According to RPBE on rescaled PBEsol geometries, the (20-21) surface of Co (P63/mmc) (unreconstructed, terrace ending in a close pair of planes, vicinal to (10-10), lowest-energy edge termination in PBEsol, whose least coordinated atom is Co with 8 neighbours) (remark: not checked against measurements) has a surface energy of 2.1 J/m². When Co (Fm-3m) is measured, the mean surface energy is 1.95 J/m² (solid-vapour, near melting point). According to PBEsol on r²SCAN+rVV10 geometries, a vacuum-separated Hf0.5Zr0.5O2 (101) slab containing 8 cation planes and constructed from the tetragonal structure (space group P42/nmc) (top and bottom each with 4 replacement(s) of one O by 2 F per 45 Å² cell, alternating atomic layers of Hf and Zr, (hkl) in the 3.6 × 3.6 × 5.2 Å setting) (remark: not checked against measurements; it may have no barrier to the lower form; only metastable) has a surface energy (mean of both faces, relative to the crystal and free HF and H2O at 0 K) of -0.8 J/m², an energy relative to the bulk monoclinic (P21/c) phase and free HF and H2O at 0 K of -40.4 meV per cation, an energy change from the bare film (per O replaced by 2 F, taking up HF and giving off H2O, negative if favorable) of -1.444 eV and a magnitude of the difference between its faces' vacuum levels of 0.10 eV. At the r²SCAN on r²SCAN+rVV10 geometries level, a substrate-free HfO2 film with a thickness of 10 cation layers, cut parallel to the (111) plane of the polar Pca21 crystal (c-axis polarization, 45 Å² cell, 4 H2O added to each surface, 1 H⁺ relocated from the positively poled to the negatively poled surface) (remark: not checked against measurements) shows a surface energy (mean of both faces, relative to the crystal and free H2O at 0 K) of -0.3 J/m², an energy relative to the bulk monoclinic (P21/c) phase and free H2O at 0 K of 15.4 meV per cation, an energy of the crystal that it was cut from relative to the bulk monoclinic (P21/c) phase of 61.7 meV per cation and an energy change from the bare film (per cell, taking up H2O, negative if favorable) of -11.285 eV.